formula  symmetry  case  functional  E_form [eV]
FeCoNi6  P4/mmm  neutral Ni vacancy (next to 4 Co and 8 Ni), 32-atom cell, from the pure elements  PET-OMat-S (machine-learned potential)  1.72
NaZnAs  P4/nmm, No. 129  neutral vacancy on the zinc sublattice, (001) biaxial strain ε = +2.25%, 24-atom cell, relative to the pure elements  PET-OMat-S (machine-learned potential)  1.25
TiAl  P-6m2, No. 187  neutral vacancy on the aluminum sublattice, 36-atom simulation cell, Ti-rich chemical potentials  PBE  1.89
rock-salt InN  -  neutral interstitial oxygen, 32-atom simulation cell, N-rich chemical potentials  PBEsol  0.27